First-principles data

## vertical stack of monolayer WS2 (top) and polar monolayer CuBiP2S6 (bottom), 2×2/1×1 interface, polar sheet strained to commensurability, its P toward WS2, Cu-side contact
r²SCAN+rVV10 results
remark: not checked against measurements
WS2 VBM with respect to the vacuum level below the polar layer: -6.100 eV
WS2 CB edge vs. vacuum below the polar layer: -4.237 eV